linear response in r²SCAN run on Nb4Be2C5 [P-3m1] finished: electron-phonon coupling λ = 0.62